Compound	System	Theory	Remark	Shortest bond length Si-Si [Å]	Longest bond length Si-Si [Å]	Bond length Si-Si (to the adsorbate) [Å]
bare Si(100) p(2×2) surface with tilted dimers	surface Si atom (bonded to 3 Si, and to Si of the adsorbate; 0.2 Å below the adsorbate-free surface's top heavy atom) beside the adsorbed product of the step SiMe3Cl → SiMe3* + Cl*, areal coverage of 0.85 per square nanometer	r2SCAN+rVV10	the product may have lower forms	2.36	2.41	2.35